First-principles data

We ran r2SCAN meta-GGA on monoclinic Rh2CuAl5 [Pm] and found that its average of the 12 shortest interatomic distances from the Rh site is 2.716 Å.